1. Sr3SSe2 (P-3m1, No. 164), neutral point defect V_S, 24-atom cell, from the pure elements: PET-OMAD-S+D3(BJ) (machine-learned potential) formation energy E_f 5.3 eV
2. SrY3In4 (P4/mmm, No. 123), neutral point defect V_In, 32-atom cell, from the pure elements: optB88-vdW (remark: doubtful: it includes the strain energy of another functional's geometry) formation energy E_f 1.4 eV
3. Y3PtGa3 (P-1, No. 2), neutral point defect Pt_Ga (next to 1 Ga and 3 Pt), 28-atom cell, from the pure elements: PET-OMat-S (machine-learned potential) formation energy E_f -0.5 eV
4. CaH2O2 (P-3m1), neutral O vacancy, 45-atom cell, from the pure elements: DFT-LDA (remark: doubtful: it includes the strain energy of another functional's geometry) formation energy E_f 4.7 eV
5. Co3Pt5 (Cmmm, No. 65), neutral point defect V_Co (next to 4 Co and 8 Pt), 32-atom cell, Co-rich: DFT (PBEsol) formation energy E_f 1.6 eV
6. Ta2Nb2As5P3 (Cm, No. 8), neutral point defect As_i, 36-atom cell, from the pure elements: r2SCAN+SOC (remark: doubtful: it includes the strain energy of another functional's geometry) formation energy E_f 4.4 eV
7. Sr2ScSbO6 (I4/m, No. 87), neutral point defect Sb_Sr, 30-atom cell, from the pure elements: MACE-MPA-0 (machine-learned potential) formation energy E_f 5.4 eV
8. RuIn2BiO8 (Cmmm, No. 65), neutral point defect Ru_In, 24-atom cell, from the pure elements: r2SCAN+D3(BJ) (remark: doubtful: it includes the strain energy of another functional's geometry) formation energy E_f 1.3 eV
9. NiAg2Zn5 (I4/mmm), neutral Zn vacancy (12-fold site), 32-atom cell, from the pure elements: HSE06 hybrid DFT (remark: doubtful: it includes the strain energy of another functional's geometry) formation energy E_f -0.1 eV
10. Ti2WTa2C5 (R3m, No. 160), neutral point defect Ti_W, 40-atom cell, from the pure elements: r2SCAN+rVV10+SOC (remark: doubtful: it includes the strain energy of another functional's geometry) formation energy E_f -3.0 eV
11. Ir2PtCuAl8 (P422, No. 89), neutral point defect V_Ir (next to 8 Al and 2 Cu), 24-atom cell, from the pure elements: r2SCAN meta-GGA formation energy E_f 2.9 eV
12. Fe2Pt2PdNi3 (P4mm, No. 99), neutral point defect Ni_Fe (next to 4 Ni, 4 Pd and 4 Pt), 32-atom cell, from the pure elements: DFT (PBEsol) formation energy E_f 0.2 eV
13. BaIn2Te4 (P4/nbm), neutral Te vacancy, 28-atom cell, from the pure elements: HSE06 hybrid DFT (remark: doubtful: it includes the strain energy of another functional's geometry) formation energy E_f 2.0 eV
14. KBaHgSb (F-43m, No. 216), neutral point defect Ba_K, 32-atom cell, from the pure elements: DFT (PBEsol) (remark: doubtful) formation energy E_f -0.6 eV
15. Mo3S3SeTe2 (Cm, No. 8), neutral point defect Te_S (site 1 of 2), 36-atom cell, from the pure elements: r2SCAN+rVV10+SOC (remark: doubtful: it includes the strain energy of another functional's geometry) formation energy E_f 1.3 eV
16. CaC6 (P63/mmc, No. 194), neutral point defect V_Ca, 42-atom cell, Ca-rich: DFT (PBEsol) (remark: doubtful) formation energy E_f 0.9 eV